{"formula": "BN", "sg": "F-43m", "case": "Cr on B's site, charge -1, spin 2, about Cs symmetry, nucleus: B with 4 N at 1.49 to 1.59 Å, 2.6 Å from the atom with the most spin, mean of 4 alike", "xc": "DD-PBE0 on HSE06 geometries", "a_iso(¹¹B) [MHz]": 2.73, "axial part b of the boron-11 hyperfine tensor (where A∥ = a + 2b) [MHz]": 1.23, "e²qQ/h for ¹¹B [MHz]": -0.62, "Voronoi atomic spin population ρ [electrons]": 0.026}
{"formula": "molybdenum hemicarbide", "sg": "Pbcn, No. 60", "case": "Ga diffusing by the vacancy mechanism, Mo-site substitution plus Mo vacancy, a < c < b cell convention", "xc": "RPBE on r2SCAN geometries", "remark": "the same calculation in r2SCAN missed its lab check", "E_a for diffusion at constant c_v [eV]": 2.45}
{"formula": "one Sr atom on a perfect, vacancy-free 1T-HfS2 ML sheet (freestanding)", "case": "in its adsorbed configuration", "xc": "r2SCAN+rVV10", "Bader charge of Sr [e]": 1.57, "closest Sr–S distance [Å]": 2.75}
{"formula": "reactant complex of the gas-phase oxidative addition Rh(C2H4)(acac) + HF → RhH(C2H4)(acac)F", "case": "singlet; acac: acetylacetonate", "xc": "ωB97X-D3(BJ)", "interatomic distance R(F-H) for the bond cleaved during the reaction [Å]": 0.95, "F–H Mayer BO (bond cleaved in the reaction)": 0.88, "Rh–F distance (bond formed in the reaction) [Å]": 2.29, "MBO(Rh–F) for the bond formed during the reaction": 0.24, "Rh–H distance (bond formed in the reaction) [Å]": 2.34, "MBO(Rh–H) for the bond formed during the reaction": 0.00}
{"formula": "otherwise H-covered 3C-SiC(001)-2×1", "case": "reaction SiCl2(g) → SiCl2* (addition to dangling bonds; one Si atom bonds to the bare site) at a bare Si atom, a neighbouring Si bears H, 1.52 nm² cell", "xc": "r2SCAN+rVV10", "bond distance of the new Si-Si bond in the product state [Å]": 2.39}
{"formula": "the reaction Hf(CH3)(Cp)* → Hf(CH3)* + (Cp)* on Si-terminated HfSi(210) (axes b < c < a)", "xc": "r2SCAN+rVV10//rev-vdW-DF2", "remark": "the same calculation in rev-vdW-DF2 missed its lab check; the saddle has no imaginary mode on a rigid slab; the barrier may be too low, as DFT didn't follow the whole path; a much lower path may exist; DFT didn't follow the whole path", "reaction barrier measured from the adsorbed reactant [eV]": 2.58}
{"formula": "AlF3 adsorbed on Al-terminated D023-ZrAl3(110)", "xc": "r2SCAN+rVV10//rev-vdW-DF2", "remark": "the same calculation in rev-vdW-DF2 missed its lab check on binding energies", "harmonic-oscillator adsorption free energy at 10 Pa, 200 °C [eV]": -1.29, "harmonic-oscillator adsorption free energy at 10 Pa, 300 °C [eV]": -1.04, "harmonic-oscillator adsorption free energy at 10 Pa, 400 °C [eV]": -0.79}
{"formula": "α-cristobalite SiO2(101) with a single-silanol density of 4.9 nm⁻²", "case": "band of the antisymmetric Ru-C stretch of C bonded to O and Ru (one mode per cell) at the reacting site after the step O-Ru(C5H5)(CO)2* + H2O → O-Ru(OH)(CO)2* + CpH (earlier: RuCpEt(CO)2 binds at O-H and loses Et as C2H6), slab model with a cell area of 1.6 nm²", "xc": "r2SCAN+rVV10", "remark": "the product may have lower forms", "bond length averaged over the stretching bonds [Å]": 1.826, "Cartesian interatomic force constant along the bond [eV/Å²]": 17.3}
{"formula": "oxidation of the Si–H bond in Si(OH)3-H by ClO⁻ in water", "case": "3 additional explicit water molecules, 1 M etchant, stepwise oxidation", "xc": "LC-ωPBE-D3(BJ)/SMD//B3LYP-D4", "remark": "this method missed its lab check; only the oxidant's O transfer was searched, and its Cl transfer may be much faster", "Gibbs energy of activation at 25 °C taken as the largest increase from the reactants or any preceding minimum [kJ mol⁻¹]": 96.0, "decadic logarithm of the Eyring–Polanyi rate per bond in s⁻¹ at 25 °C with etchant at 1 mol dm⁻³": -4.0}
{"formula": "w-aluminium nitride", "case": "substitutional Mo impurity at the Al site (Mo(Al)), charge 0, spin 1/2, about Cs symmetry, nucleus: N with 3 Al at 1.87 to 1.89 Å and 1 Mo at 1.98 Å, 1.98 Å from the atom with the most spin, mean of 2 alike", "xc": "HSE06", "remark": "the ground state is unsure", "isotropic hyperfine parameter A_iso of ¹⁴N [MHz]": -1.65, "¹⁴N dipolar HFCC A_dip (A∥ = A_iso + 2A_dip) [MHz]": 2.44, "Voronoi atomic spin population ρ [electrons]": 0.054, "spin-up minus spin-down p occupation in the atom's PAW sphere [electrons]": 0.019}
{"formula": "lone tantalum (Ta) atom on free-standing pristine monolayer h-BN, lattice stretched 6% in both in-plane directions", "case": "in its adsorbed configuration", "xc": "r2SCAN+rVV10", "Bader charge of Ta [e]": 0.61, "Hirshfeld spin population of Ta, N↑ − N↓ [μ_B]": 2.47, "total spin moment M_tot [μ_B]": 3, "closest Ta–B distance [Å]": 2.20, "closest Ta–N distance [Å]": 2.39}
{"formula": "amorphous oxide with a metal composition of In:Ga:Zn = 4:1:1", "case": "In atom (bonded to 6 O at 2.06 to 2.24 Å), pristine structure from quench run 6", "xc": "r2SCAN", "remark": "such values missed their lab check, which had only other elements; a learned potential made the glass", "C_Q (e²qQ/h) of ¹¹⁵In [MHz]": -185, "asymmetry parameter η of the electric field gradient tensor": 0.33}
{"formula": "the aqueous cleavage of the Ge-N bond of GeF3-NHGe(OH)3 (a cluster model of the oxidised surface of a nitride of Ge) by HF with H3O⁺", "case": "3 further explicit waters, etchant at 1 mol/L, its parts already together, associative path", "xc": "ωB97M-V/C-PCM//B3LYP-D4", "remark": "this method missed its lab check; the change with temperature is unreliable; rough, as its top isn't a saddle", "log10 of the Eyring rate constant per bond (s⁻¹) at 80 °C and 1 M preassociated etchant": 4.9}
{"formula": "gaseous IrH(EtCp)(SiH3)(CO)", "xc": "ωB97X-D3(BJ)", "dipole moment [D]": 4.26}
{"formula": "reaction Ru(Me-amd)2(CO)2(g) + chd(g) → Ru(s) + cyclo[CH2CH2CH2CH2CHCH](g) + 2 CH3NC(CH3)NCH2(g) + 2 CO(g)", "case": "Me-amd: N,N'-dimethylacetamidinate, chd: 1,3-cyclohexadiene", "xc": "CCSD(T) with measured sublimation enthalpies", "ΔH_298K for the reaction [eV]": 2.32}
{"formula": "reactant complex of the gas-phase abstraction Ru(C2H5)Cp(CO)2 + F → Ru(C2H4)Cp(CO)2 + HF", "case": "S = 1/2", "xc": "ωB97X-D3(BJ)", "interatomic distance R(C-H) for the bond cleaved during the reaction [Å]": 1.10, "C–H Mayer BO (bond cleaved in the reaction)": 0.96, "F–H distance (bond formed in the reaction) [Å]": 2.92, "MBO(F–H) for the bond formed during the reaction": 0.00}